Simulation summary

crystal & symmetry & method & remark & absorption onset (α = 1 μm⁻¹) [eV] \\
\hline
SrSnGeO5 & C2/c & r2SCAN with independent particles and HSE06's gap, where absorption reaches 1 per μm & by direct transitions alone, 0.50 eV above the indirect gap & 4.86 \\